Computed values

Compound, Symmetry, System, Method, Remark, Initial-state part of the Bi 4f shift (relative to Bi on Ge's site at charge +1) [eV]
diamond-cubic germanium, "Fd3̄m, #227", "Bi-C pair (BiGe–CGe), at the measured lattice, charge +1, atom: Bi with 1 C at 2.39 Å and 3 Ge at 2.73 Å, part of the defect", r2SCAN ΔSCF, "such values missed their lab check, which had only other elements; one k-point can split like atoms by about 0.3 eV; the frozen core may make Bi's shifts too large", 0.22